Calculated properties

Calculations on monoclinic RbH<sub>2</sub>Cl<sub>3</sub> (#15) with DFT (r2SCAN) yield a vibrational Helmholtz free energy at 50 K of 76 meV per atom, a vibrational Helmholtz free energy at 100 K of 69 meV per atom, a vibrational Helmholtz free energy at 200 K of 46 meV per atom, a vibrational Helmholtz free energy at 298 K of 13 meV per atom, a vibrational Helmholtz free energy at 600 K of -120 meV per atom and a vibrational Helmholtz free energy at 1000 K of -349 meV per atom.
With HSE06 + SOC, we obtain for hole transport in tetragonal Ga<sub>2</sub>SiTe (#122) a thermopower at 900 K for a doping level of 1e+18 cm⁻³ of 599 uV/K, a thermopower at 900 K for a doping level of 1e+19 cm⁻³ of 405 uV/K, a thermopower at 900 K for a doping level of 1e+20 cm⁻³ of 224 uV/K and a thermopower at 900 K for a doping level of 1e+21 cm⁻³ of 97 uV/K.
Calculations on HfFe6Ge6-type Sn<sub>6</sub>V<sub>6</sub>Lu with DFT (r2SCAN) (remark: has imaginary modes) yield a most negative phonon frequency of -17 1/cm and an upper limit of the phonon spectrum of 319 1/cm.
With r2SCAN + SOC, we obtain for electrons as charge carriers in half-Heusler GaLiSi (remark: The undoped crystal's own electrons and holes change the coefficient by 10 μV/K or more up to 10¹⁹ per cm³ at 600 K and up to 10²⁰ at 900 K, and the second set's often at heavier doping and lower temperature too. Those values, of which some even have their sign reversed, hang on the gap, and on giving electrons and holes the same relaxation time. r2SCAN usually makes a gap too narrow. HSE06 gives these bands a gap of 0.54 eV) a thermopower at 600 K for a doping level of 1e+18 cm⁻³ of 39 uV/K, a thermopower at 600 K for a doping level of 1e+19 cm⁻³ of -268 uV/K, a thermopower at 600 K for a doping level of 1e+20 cm⁻³ of -194 uV/K and a thermopower at 600 K for a doping level of 1e+21 cm⁻³ of -82 uV/K.
Calculations on cubic Zn<sub>4</sub>Se<sub>3</sub>S (#215) with DFT (r2SCAN) yield a r²SCAN-calculated energy gap at room temperature of 1.83 eV.
With hybrid DFT (HSE06), we obtain for tetragonal BeZnS<sub>2</sub> (#122) a high-frequency dielectric constant ε<sub>∞</sub> of 5.08, an optical index n of 2.25, a birefringence of 0.025, a normal-incidence reflectance below the band gap of 0.148 and an electronic polarizability α<sub>e</sub> of 9.24 Å³ per formula unit.
Calculations on Zn2SnO4 (P4122) (at 600 K) with DFT (r2SCAN) yield a κ<sub>ph</sub> ∥ a of 4.6 W/m-K, a κ<sub>L</sub> along b of 4.6 W/m-K and a phonon thermal conductivity parallel to c of 4.9 W/m-K.
With DFT (r2SCAN), we obtain for CuBO2 (I-42d) (at 600 K) a 50% thermal conductivity accumulation frequency at 100 nm grain size of 319 1/cm and a 90% thermal conductivity accumulation frequency at 100 nm grain size of 749 1/cm.
With r2SCAN + SOC, we obtain for Si2Se (Cmcm) (remark: The undoped crystal's own electrons and holes change the coefficient by 10 μV/K or more up to 10¹⁹ per cm³ at 300 K, up to 10²⁰ at 600 K and up to 10²⁰ at 900 K, and the second set's often at heavier doping and lower temperature too. Those values, of which some even have their sign reversed, hang on the gap, and on giving electrons and holes the same relaxation time. r2SCAN usually makes a gap too narrow. HSE06 gives these bands a gap of 0.50 eV) a Seebeck tensor component S<sub>cc</sub> at room temperature without doping of -228 uV/K, a Seebeck tensor component S<sub>cc</sub> at 600 K without doping of -164 uV/K and a Seebeck tensor component S<sub>cc</sub> at 900 K without doping of -139 uV/K.
With DFT (r2SCAN), we obtain for rhombohedral Sc<sub>2</sub>Zn<sub>2</sub>O<sub>5</sub> (#160) a one-dimensional r.m.s. amplitude of vibration of zinc atoms at 298 K of 0.084 Å, a one-dimensional r.m.s. amplitude of vibration of scandium atoms at 298 K of 0.077 Å and a one-dimensional r.m.s. amplitude of vibration of oxygen atoms at 298 K of 0.081 Å.
With r2SCAN+rVV10, we obtain for rhombohedral DyRbS<sub>2</sub> (#166) a centroid of the Rb-projected phonon DOS of 86 1/cm, a centroid of the Dy-projected phonon DOS of 107 1/cm and a centroid of the S-projected phonon DOS of 223 1/cm.
With r2SCAN + SOC, we obtain for hole transport in tetragonal copper zinc tin sulfide (#82) (remark: The undoped crystal's own electrons and holes change the coefficient by 10 μV/K or more up to 10¹⁸ per cm³ at 600 K and up to 10¹⁹ at 900 K, and the second set's often at heavier doping and lower temperature too. Those values, of which some even have their sign reversed, hang on the gap, and on giving electrons and holes the same relaxation time. r2SCAN usually makes a gap too narrow. HSE06 gives these bands a gap of 1.32 eV) a maximum PF/τ at room temperature of 17 ×10¹⁰ W/(m K² s), a maximum PF/τ at 600 K of 46 ×10¹⁰ W/(m K² s) and a maximum PF/τ at 900 K of 69 ×10¹⁰ W/(m K² s).
With r2SCAN+U, we obtain for V2MoF8 (C2/m) (at 300 K) a lattice component of thermal conductivity (κ<sub>l</sub>) of 5.7 W/m-K, an isotopically pure κ<sub>ph</sub> of 5.7 W/m-K, a lattice contribution to the thermal conductivity with 100 nm grains of 4.2 W/m-K, a phonon thermal diffusivity of 2.1 mm²/s, a heat capacity at constant volume (C<sub>v</sub>) of 2.72 MJ/(m³ K) and a heat-capacity-weighted anharmonic phonon linewidth as a percentage of frequency of 2.3.
With DFT (r2SCAN), we obtain for orthorhombic Ni<sub>3</sub>Rb<sub>2</sub>S<sub>4</sub> (#69) a √⟨u_a²⟩ of S at 298 K of 0.114 Å, a S rms displacement from equilibrium along b, ⟨u_b²⟩^(1/2), at 298 K of 0.114 Å and a r.m.s. amplitude of thermal vibration of S along the c-axis at T = 298 K of 0.128 Å.
With r2SCAN + SOC, we obtain for electrons as charge carriers in monoclinic In<sub>3</sub>AsS<sub>3</sub> (#8) (remark: The undoped crystal's own electrons and holes change the coefficient by 10 μV/K or more up to 10¹⁸ per cm³ at 900 K, and the second set's often at heavier doping and lower temperature too. Those values hang on the gap, and on giving electrons and holes the same relaxation time. r2SCAN usually makes a gap too narrow. HSE06 gives these bands a gap of 1.25 eV) a maximum PF/τ at room temperature of 1.5 ×10¹⁰ W/(m K² s), a maximum PF/τ at 600 K of 4.2 ×10¹⁰ W/(m K² s) and a maximum PF/τ at 900 K of 7.5 ×10¹⁰ W/(m K² s).
With DFT (r2SCAN), we obtain for Al2BiSb (I-42d) a rate of change of band-gap energy with temperature at room temperature of -0.48 meV/K, a band gap ZPR of -67 meV, an E<sub>g</sub>(300 K) − E<sub>g</sub>(static lattice) of -161 meV, an E<sub>g</sub>(300 K) − E<sub>g</sub>(0 K) of -94 meV and a directionally averaged high-frequency permittivity of 12.00.